Q: What does r2SCAN+rVV10 give for Zr substituting for Sc (site 1 of 2) in YSc3Sb4 (Cmmm) (1 in 12)?
A: The electronic DOS in a window of about ±0.4 eV centered on the Fermi energy is 0.192 states/eV per atom.

Q: What does PET-OMAD-S (machine-learned potential) give for Sr6As3P (Cm, monoclinic)?
A: The vt (polycrystal) is 1.956 km/s and the θD from elastic constants is 206.8 K.

Task: estimate the HSEsol result for the (010) surface of La2ScTiO6 (P21/c) (8.5 Å film) (remark: doubtful: this k-mesh is coarse for a metal).
Answer: electron affinity 1.8 eV

Q: What does r2SCAN meta-GGA give for the (010) surface of Ca2CrNbO6 (P21/c) (5.5 Å film) (remark: not the ground state)?
A: The ionization potential is 4.1 eV.

Q: What does MS-PBEl give for a (110) slab of AuPd4W (Pmmm, orthorhombic) (4.5 Å thick)?
A: The WF is 4.9 eV.

Task: estimate the DFT (PBEsol) result for a chromium substitutional on vanadium (Cr_V) in L12 Rh3V (1 of 8 replaced).
Answer: lattice constant a 3.753 Å, average bond length at the dopant site (12 nearest neighbors) 2.649 Å and change in cell volume per atom -0.159 %

Task: estimate the HSE06 hybrid DFT result for the (010) surface of Y2IrNi (Amm2) (3.9 Å film).
Answer: WF 2.9 eV

Task: estimate the r2SCAN+D3(BJ) result for Zn7AlCd4S12 (P3m1, trigonal) (two widely spaced dopants) (remark: doubtful: this method may have relaxed the cell to another structure than the given one).
Answer: calculated largest gap near EF 1.158 eV and calculated ε(lowest unoccupied) − ε(highest occupied) 0.396 eV

Task: estimate the r2SCAN meta-GGA result for neutral antisite silver on the tellurium sublattice (Ag_Te) (4-fold site) in AgV4Te8 (I-4m2, tetragonal) (26-atom simulation cell).
Answer: electronic DOS in a window of about ±0.4 eV centered on the Fermi energy 0.511 states/eV per atom, near-EF spin polarization 41.68 %, net spin magnetisation per cell 13.12 μ_B and max. atomic spin moment ms 1.996 μ_B

Task: estimate the DFT (PBEsol) result for Ir2RuY4 (R-3m, rhombohedral).
Answer: lowest zone-center optical phonon frequency (negative if imaginary) 76.02 cm-1

Task: estimate the r2SCAN meta-GGA result for a (001) slab of CoPSe (P2_13, cubic) (8.3 Å thick).
Answer: mean nearest-neighbour (NN) spacing 2.224 Å, height difference between the highest and lowest nuclei in the film 6.973 Å and shortest interatomic distance 2.135 Å

Task: estimate the r2SCAN meta-GGA result for a (100) slab of Cu8Si (I4/mmm, tetragonal) (11.3 Å thick).
Answer: electronic DOS in a window of about ±0.2 eV centered on the Fermi energy 0.333 states/eV per atom

Task: estimate the r2SCAN meta-GGA result for a palladium substitutional on platinum (Pd_Pt) (site 2 of 4) in ZnPt9Hf2 (P4/mmm, tetragonal) (1 of 18 replaced).
Answer: electronic DOS in a window of about ±0.4 eV centered on the Fermi energy 0.501 states/eV per atom

Task: estimate the DFT-LDA result for a (101) slab of PtTa (P4/mmm, tetragonal) (4.6 Å thick).
Answer: WF 5.1 eV

Q: What does HSE06 hybrid DFT give for Ni2PdCo3 (P3m1, trigonal)?
A: The calculated E_gap is 0.0 eV.

Task: estimate the HSE06 hybrid DFT result for a neutral gallium vacancy (V_Ga) in AlGa2LaMg (I-4m2, tetragonal) (pure-element reservoirs, 25-atom supercell) (remark: doubtful: it includes the strain energy of another functional's geometry).
Answer: energy of formation 0.8 eV

Task: estimate the HSE06 hybrid DFT result for a (001) slab of Ca2GeS4 (Fddd, orthorhombic) (11.3 Å thick).
Answer: mean nearest-neighbour (NN) spacing 2.382 Å, height difference between the highest and lowest nuclei in the film 9.885 Å and shortest interatomic distance 2.207 Å

Q: What does DFT (PBEsol) give for a neutral oxygen vacancy (Vac_O) (site 3 of 3) in VSrP2O8 (C2/m, monoclinic) (48-atom simulation cell)?
A: The maximum displacement of a host atom from its unrelaxed position is 0.694 Å.

Q: What does vdW-DF2 give for a (110) slab of CuWTi2 (P4/mmm, tetragonal) (4.5 Å thick) (remark: doubtful: it includes the strain energy of another functional's geometry)?
A: The surface energy γ is 1.9 J/m^2.

Task: estimate the DFT (PBEsol) result for Na6OTe2 (P-3m1, trigonal) (remark: without LO-TO splitting).
Answer: ω_max(Γ) 363 cm-1

Q: What does BEEF-vdW give for a neutral calcium vacancy (V_Ca) in Sn3ZnPt4Ca2 (P-4m2, tetragonal) (pure-element reservoirs, 30-atom supercell) (remark: doubtful: it includes the strain energy of another functional's geometry)?
A: The energy of formation is 2.6 eV.

Q: What does r2SCAN+SOC give for TiPtCuAl (F-43m)?
A: The electronic DOS in a window of about ±0.4 eV centered on the Fermi energy is 0.393 states/eV per atom.

Task: estimate the MACE-MPA-0 (machine-learned potential) result for a neutral lead vacancy (V_Pb) in Pb3La5Se (P6_3/mcm, hexagonal) (pure-element reservoirs, 36-atom supercell).
Answer: energy of formation 2.4 eV

Task: estimate the optB88-vdW result for a (11-20) slab of PtLa2Ba (R-3m, rhombohedral) (4.2 Å thick).
Answer: WF 1.7 eV